Calculated properties

## TiCoRhIr in No. 47
DFT-r2SCAN results
largest spin moment within a sphere: 1.65 μB